MoIr (R-3m) / MS0 / ΔHf: -0.11 eV per atom
MgHg3Te4 (R3m) / r2SCAN / ΔHf: -0.40 eV per atom
CoPt6Sn (P4/mmm) / N12 / magnetization M: 0.41 μB per atom
HfMnCoSn (F-43m) / PBEsol / average volume per atom: 14.6 A^3/atom